DFT results

We ran DFT-LDA on SrCaSi4 [I-4m2] and found that its ΔH_f is -0.4 eV atom⁻¹.
We ran r²SCAN on SrGa2Bi [P4/mmm] and found that its mass density is 6.856 g/cm³, its average nearest-neighbor distance ⟨d_NN⟩ is 3.342 angstrom, its a-axis lattice constant is 4.728 angstrom, its cell parameter along the c axis is 4.724 angstrom and its average distance from the Ga site to its 12 nearest neighbors is 3.342 angstrom.
We ran DFT-LDA on Hf3InB [Pm-3m] and found that its ΔH_f is -0.4 eV atom⁻¹.
We ran r2SCAN+SOC on Y3N2 [P-3m1] and found that its ΔH_f is -1.6 eV atom⁻¹.